Calculated properties

Neutral V_Sb (site 2 of 5) in InGa7As3Sb5 in Pm, No. 6 (32-atom cell, μi = μi(pure element)) was studied in PET-OMat-S (machine-learned potential), where its defect formation enthalpy ΔHf equals 1.76 eV.

Within HSE, neutral V_Zr (8-fold site) in Zr5In3 in P63/mcm, No. 193 (32-atom supercell, Zr-rich conditions) (remark: doubtful: it includes the strain energy of another functional's geometry) is found to have a defect formation enthalpy ΔHf of 2.53 eV.